Q: What does r²SCAN give for an fcc Cu bicrystal with substitutional Pb at its Σ5 (310)[001] symmetric tilt boundary (one Pb atom per 0.20 nm² of boundary, pulled along its normal at 0 K with the lateral lattice held, 40-site bicrystal 3.6 Å across at its narrowest with boundaries 12 Å apart, strain counted from the clean bicrystal's length)?
A: The distance between the Cu-Cu neighbours that the load stretches most (at the highest stress) is 3.38 Å, the radius of the largest void, to the nearest nucleus (at the highest stress) is 2.1 Å and the largest lateral slip between neighbouring atoms (at the highest stress) is 0.3 Å.